DFT results

With RPBE, we obtain for Zn substituting for Ru at the Σ5 (310)[001] symmetric tilt grain boundary in CsCl-type RuAl (one solute atom per 0.84 nm²) (remark: not checked against measurements) a minimum segregation energy over all sites, relative to a substitutional site in bulk RuAl (negative if bound) of -0.59 eV.